Computed values

hafnium oxide HfO2 (space group Pca21), pair made of an Al dopant on a Hf site and a Ta dopant on a Hf site (AlHf–TaHf), charge +1, spin 1/2, about C1 symmetry, nucleus: Al with 6 O at 1.91 to 1.99 Å, part of the defect, 1.95 Å from the atom with the most spin / DD-PBE0 on HSE06 geometries (remark: the electron may be partly the host's own; the isotropic part lacks core polarization) / a_iso(²⁷Al) -26.0 MHz / ²⁷Al anisotropic hyperfine constant b (A∥ = a + 2b) 0.88 MHz
SiO2, lattice O atom given an initial recoil energy, α-quartz structure, bonded to 2 Si, 180-atom cell at 0 K, kicked about 3° off [10-10], 28° from pointing at a bonded neighbour, on a line that passes 0.8 Å from the Si atom 1.4 Å ahead, one trajectory after a recoil of 35.7 eV / r2SCAN molecular dynamics / PKA displacement magnitude Δr(t = 313.4 fs) 2.56 angstrom
O vacancy near the SiO2/GaN interface, polar faces of GaN, 6.1 Å into the amorphous SiO2 from interface 1, the Ga face, (0001), of GaN against SiO2, total charge +1, reaction: Si-H-Si → Si-Si + H on a nearby anion / HSE06 + transition-state theory with a kT/h prefactor (remark: one path at one site in one model; more than one step, with one saddle converged; not checked against measurements) / base-10 logarithm of the zero-point-corrected forward rate in s⁻¹ at 125 °C -11.5 / base-10 logarithm of the zero-point-corrected forward rate in s⁻¹ at 400 °C -1.3
a-Si2N2O with coverages of 1.7 nm⁻² for NH2, 3.4 nm⁻² for OH and 3.4 nm⁻² for NH, etch step (*O)SiF3 + HCl(g) → *OH + SiClF3(g) (HCl breaking the last Si-O back bond; once the site has reacted with 2 HF; the site also has a dative bond to *NH2), at the Si that starts bonded to F at 1.64, F at 1.64, F at 1.67, N at 1.75 and O at 1.77 Å, whose 1.77 Å bond breaks, 1.18 nm² cell / RPBE//r2SCAN+rVV10 (remark: not checked against measurements; one patch of a glass that a learned potential made; one site of one small amorphous model; the reference surface relaxed to a lower form; the surface is metastable, as it has a lower form) / E(separated products) − E(separated reactants) at the best site found -0.83 eV